Simulation summary

NiTa2O6 (P321, trigonal) by r²SCAN+U => E_f -2.8 eV/atom